4H-SiC (P63mc), Ga on C's site, 4H polytype, hexagonal (h) C site, charge +2, 3 unpaired electrons, no free-carrier scattering, averaged over directions by r2SCAN + T-matrix and Boltzmann transport (remark: this method missed its lab check on dopants that give free carriers; the defect's scattering is probably a little low; leaves out scattering by the defect's spin or reorientation; rough, as it's largely extrapolated to long waves) -> lattice part of the thermal conductivity at 300 K with 1 × 10²¹ defects per cm³ 61.3 W/m·K